Formula; Symmetry; Case; experiment; Functional; Density [g/cm³]; Mean distance to the nearest neighbour [Å]; Shortest distance from Te to its first shell of neighbours [Å]; Longest distance from Te to its first shell of neighbours [Å]; Strain normal to the (110) plane [%]
BeTe; F-43m; +2.4% biaxial strain in the (110) plane; unstrained BeTe (zincblende, F-43m): density = 5.09 g/cm³ (calculated density); GGA-PBEsol; 4.956; 2.445; 2.445; 2.475; -1.079